DFT results

According to r²SCAN, DyScPtCu in Pmc2₁ has a formation energy per atom of -0.82 eV atom⁻¹.
At the HSEsol level, Mg₈Zn₇GeSi₁₆As₃₂ in I4̄ shows a formation energy per atom of -0.29 eV atom⁻¹.
At the r2SCAN+rVV10 level, TlCuHfSe₃ in Pnma shows a formation energy per atom of -0.99 eV atom⁻¹.
At the r²SCAN level, B1 ZrC shows a formation energy per atom of -1.00 eV atom⁻¹. When it is measured, the formation enthalpy is -196.65 kJ/mol, or -1.0191 eV/atom (298 K).
At the HSE06+D3 level, HgSb₄Te₇ in P3̄m1 shows a formation energy per atom of -0.12 eV atom⁻¹.
According to r²SCAN, IrZn₇Ge₈As₁₂P₄ in P1 has a formation energy per atom of -0.20 eV atom⁻¹.
According to r²SCAN, CaSc₄Rh₅ in P4/mmm has a formation energy per atom of -0.94 eV atom⁻¹.
According to r²SCAN, Au₃Bi₅Sb in P31m has a formation energy per atom of 0.00 eV atom⁻¹.
At the r2SCAN+rVV10 level, HfPd5 in Cmmm shows a formation energy per atom of -0.65 eV atom⁻¹.
At the r²SCAN level, Sr₃Ag₂Ga₉ in Immm shows a formation energy per atom of -0.41 eV atom⁻¹.
According to r²SCAN, Zr₃N in Immm (non-spin-polarized) has a formation energy per atom of -1.00 eV atom⁻¹.
According to GGA-PBEsol, La₂Be₂O₅ in C2/c has a formation energy per atom of -3.16 eV atom⁻¹.